Simulation summary

rev-vdW-DF2 predicts that HfZrTiN<sub>3</sub> (P3m1, #156) has a density of states N(E) averaged over approximately E<sub>F</sub> ± 0.4 eV of 0.351 states/eV per atom. r2SCAN gives a Co-on-Fe substitution (Co<sub>Fe</sub>) in tetragonal Ba-122 (I4/mmm, #139) (10% Co substitution) a density of states N(E) averaged over approximately E<sub>F</sub> ± 0.4 eV of 0.670 states/eV per atom. PBEsol predicts that an Au-on-Pt substitution (Au<sub>Pt</sub>) in L12 Pt<sub>3</sub>Zn (Pm-3m, #221) (on 1 of 24 sublattice sites) has a density of states N(E) averaged over approximately E<sub>F</sub> ± 0.4 eV of 0.753 states/eV per atom. PBEsol predicts that a neutral Nb vacancy in TaNb2CN2 (P-6m2) (under +1.5% of biaxial strain in the (0001) plane (on the ordered crystal's own axes), 24-atom cell) has a density of states N(E) averaged over approximately E<sub>F</sub> ± 0.4 eV of 0.330 states/eV per atom. PBE gives a Mn-on-Co substitution (Mn<sub>Co</sub>) (6-fold site) in tricobalt tetrasulfide (Co<sub>3</sub>S<sub>4</sub>) (Fd-3m, #227) (8.33% Mn substitution) (remark: doubtful) a density of states N(E) averaged over approximately E<sub>F</sub> ± 0.4 eV of 0.660 states/eV per atom, a spin polarization around the Fermi energy of 4.73 %, a net μ<sub>spin</sub> per cell of 1.091 μB and a largest on-site spin moment of 2.631 μB. r2SCAN predicts that a La-on-Sr substitution (La<sub>Sr</sub>) in SrPd<sub>5</sub> (P6/mmm, #191) (25% La substitution) has a density of states N(E) averaged over approximately E<sub>F</sub> ± 0.4 eV of 0.788 states/eV per atom. PBEsol predicts that a substitutional Ge impurity (Ge<sub>Sb</sub>) in rhombohedral antimony (on 1 of 32 sublattice sites) (remark: doubtful) has a density of states N(E) averaged over approximately E<sub>F</sub> ± 0.4 eV of 0.217 states/eV per atom. r2SCAN gives a Ni-on-Si substitution (Ni<sub>Si</sub>) (site 4 of 4) in ZrTiSi<sub>4</sub> (Amm2, #38) (on 1 of 20 sublattice sites) a density of states N(E) averaged over approximately E<sub>F</sub> ± 0.4 eV of 0.275 states/eV per atom. r2SCAN+D3(BJ) gives C15 Au<sub>2</sub>Na a density of states N(E) averaged over approximately E<sub>F</sub> ± 0.4 eV of 0.252 states/eV per atom. r2SCAN+SOC gives neutral antisite Al on the Zr sublattice (Al<sub>Zr</sub>) (next to 12 Al, 1 Sr and 3 Zr) in SrCaZr<sub>2</sub>Al<sub>8</sub> (Cm, #8) (36-site supercell) a density of states N(E) averaged over approximately E<sub>F</sub> ± 0.4 eV of 0.433 states/eV per atom. rSCAN gives a Na-on-Hf substitution (Na<sub>Hf</sub>) (next to 6 Hf, 2 Nb and 4 Sc) in ScHf<sub>2</sub>Nb (Pmm2, #25) (25% Na substitution) a density of states N(E) averaged over approximately E<sub>F</sub> ± 0.4 eV of 0.920 states/eV per atom. PBE gives a Sc-on-Hf substitution (Sc<sub>Hf</sub>) in HfNi<sub>2</sub>Si<sub>2</sub> (I4/mmm, #139) (on 1 of 5 sublattice sites) a density of states N(E) averaged over approximately E<sub>F</sub> ± 0.4 eV of 0.552 states/eV per atom. rev-vdW-DF2 predicts that a neutral H interstitial (H<sub>i</sub>) in Ta<sub>2</sub>PdS<sub>6</sub> (C2/m, #12) (27-site supercell) has a density of states N(E) averaged over approximately E<sub>F</sub> ± 0.4 eV of 0.170 states/eV per atom. PBE+D3(BJ) predicts that Cl substituting for S (site 2 of 6) in NbMoS3Se (P3m1) (5.56% Cl) has a density of states N(E) averaged over approximately E<sub>F</sub> ± 0.4 eV of 0.479 states/eV per atom. optB88-vdW predicts that a neutral O interstitial in RhPt (R-3m) (32-atom cell) has a density of states N(E) averaged over approximately E<sub>F</sub> ± 0.4 eV of 1.487 states/eV per atom. WC gives HfZrSi<sub>4</sub> (F222, #22) a density of states N(E) averaged over approximately E<sub>F</sub> ± 0.4 eV of 0.332 states/eV per atom. r2SCAN gives an As-on-Se substitution (As<sub>Se</sub>) in palladium diselenide (PdSe<sub>2</sub>) (Pa-3, #205) (on 1 of 16 sublattice sites) a density of states N(E) averaged over approximately E<sub>F</sub> ± 0.4 eV of 0.527 states/eV per atom. PBEsol+D3 predicts that vulcanite CuTe (Pmmn) has a density of states N(E) averaged over approximately E<sub>F</sub> ± 0.4 eV of 0.344 states/eV per atom. PBE+rVV10L predicts that Sc2PdCdZn2 (Amm2) (remark: doubtful: the average over energy may be far from the value at the Fermi level itself, and can even change the other way) has a density of states N(E) averaged over approximately E<sub>F</sub> ± 0.4 eV of 0.810 states/eV per atom. GFN1-xTB (tight binding) predicts that Si substituting for Ge (site 5 of 9) in SnGe9 (Cm) (1 in 27) has a density of states N(E) averaged over approximately E<sub>F</sub> ± 0.4 eV of 0.079 states/eV per atom. Experiment gives CrTe (P63/mmc) an ordered moment of 2.45 μB (NiAs type, for Cr). WC gives NiAs-type chromium monotelluride a density of states N(E) averaged over approximately E<sub>F</sub> ± 0.4 eV of 0.500 states/eV per atom, a spin polarization around the Fermi energy of 59.75 % and a largest on-site spin moment of 4.022 μB. PBEsol predicts that a Zn-on-Cu substitution (Zn<sub>Cu</sub>) (site 2 of 3) in eta2-AlCu (C2/m, #12) (6.67% Zn substitution) has a density of states N(E) averaged over approximately E<sub>F</sub> ± 0.4 eV of 0.219 states/eV per atom. MS2 predicts that HfNbTe4 (P2/m) has a density of states N(E) averaged over approximately E<sub>F</sub> ± 0.4 eV of 0.536 states/eV per atom. vdW-DF-C09 predicts that a neutral vacant Mo site (Va<sub>Mo</sub>) in MoTaS<sub>4</sub> (P-6m2, #187) (24-site supercell) has a density of states N(E) averaged over approximately E<sub>F</sub> ± 0.4 eV of 0.687 states/eV per atom.